First-principles data

r2SCAN+rVV10 with HSE06 band edges predicts that F-43m InSb(100) on Fm-3m PbS(100) has a valence offset (film less substrate) of 0.613 eV.

r2SCAN+rVV10 with HSE06 band edges predicts that a film of ZnSnAs2(110) on Li2Se(110) has a valence offset (film less substrate) of 1.65 eV and a conduction offset (film less substrate) of -1.39 eV.

r2SCAN+rVV10 with HSE06 band edges gives P63/mmc LaSeF(10-10) on Fd-3m Ge(100) a valence offset (film less substrate) of -1.64 eV and a conduction offset (film less substrate) of 0.138 eV.

r2SCAN+rVV10 with HSE06 band edges gives a film of InSb(110) on trigonal Si3N4(10-10) a valence offset (film less substrate) of 1.98 eV and a conduction offset (film less substrate) of -4.08 eV.

r2SCAN+rVV10 with HSE06 band edges predicts that a film of Sr2B2O5(001) on MgF2(100) has a valence offset (film less substrate) of 3.28 eV and a conduction offset (film less substrate) of -0.186 eV.

r2SCAN+rVV10 with HSE06 band edges gives a film of BPO4(100) on SrAl4O7(001) a valence offset (film less substrate) of -2.08 eV and a conduction offset (film less substrate) of 1.97 eV.

r2SCAN+rVV10 with HSE06 band edges predicts that a film of AgInSe2(110) on GaSb(110) has a valence offset (film less substrate) of -1.03 eV and a conduction offset (film less substrate) of -0.757 eV.

r2SCAN+rVV10 with HSE06 band edges gives a film of Te2O5(001) on Ca2Ga2O5(010) a valence offset (film less substrate) of -1.17 eV and a conduction offset (film less substrate) of -1.84 eV.

r2SCAN+rVV10 with HSE06 band edges gives P42/mnm MgF2(110) on Fd-3m Si(110) a valence offset (film less substrate) of -6.03 eV and a conduction offset (film less substrate) of 2.49 eV.

r2SCAN+rVV10 with HSE06 band edges predicts that a film of ZnSe(110) on GaP(110) has a valence offset (film less substrate) of -0.480 eV and a conduction offset (film less substrate) of -0.351 eV.

r2SCAN+rVV10 with HSE06 band edges gives P-3m1 Pr2O3(0001) on C2/c LaNbO4(110), fit 2 (remark: 4f levels left out) a valence offset (film less substrate) of 0.216 eV and a conduction offset (film less substrate) of 0.150 eV.

r2SCAN+rVV10 with HSE06 band edges predicts that I4/mmm Na4OI2(001) on P42/nmc HfO2(001) has a valence offset (film less substrate) of 3.32 eV and a conduction offset (film less substrate) of 0.740 eV.